Task: estimate the DFT (PBEsol) result for ScMoN3 (space group Cmcm).
Answer: bulk elastic modulus 168 GPa